{"compound": "WVO₄(010) surface", "space_group": "Pbcn", "system": "16.6-Å-thick slab", "method": "r2SCAN", "remark": "not the ground state; doubtful: the cells may be in different spin or electronic states, so their differences needn't come from the stated change", "surface energy σ [J/m^2]": 1.5}
{"compound": "Mg₃Ge₂(100) surface", "space_group": "P4₃2₁2", "system": "8.0-Å-thick slab", "method": "HSE06", "remark": "doubtful: it includes the strain energy of another functional's geometry", "surface energy σ [J/m^2]": 0.6}
{"compound": "HfTa₂MoC₃(112̄0) surface", "space_group": "R3m", "system": "4.7-Å-thick slab", "method": "r²SCAN+SOC", "remark": "doubtful: it includes the strain energy of another functional's geometry", "surface energy σ [J/m^2]": 3.4}
{"compound": "ScZr₂Zn₅(100) surface", "space_group": "I4/mmm", "system": "4.4-Å-thick slab", "method": "HSE06", "remark": "doubtful: it includes the strain energy of another functional's geometry", "surface energy σ [J/m^2]": 1.5}
{"compound": "full-Heusler HfNi₂Sn(110) surface", "system": "11.0-Å-thick slab", "method": "HSE06", "remark": "doubtful: it includes the strain energy of another functional's geometry", "surface energy σ [J/m^2]": 1.7}
{"compound": "RbO₂F₂(010) surface", "space_group": "C2/m", "system": "4.4-Å-thick slab", "method": "PBEsol", "surface energy σ [J/m^2]": 0.1}
{"compound": "HfNi₃Zn₂(101̄0) surface", "space_group": "P3̄m1", "system": "3.6-Å-thick slab", "method": "HSE06", "remark": "doubtful: it includes the strain energy of another functional's geometry", "surface energy σ [J/m^2]": 1.8}
{"compound": "V4Pd", "space_group": "Fmmm", "system": "(100) surface, 10.7 Å film", "method": "MEAM (force field)", "surface energy σ [J/m^2]": 2.5}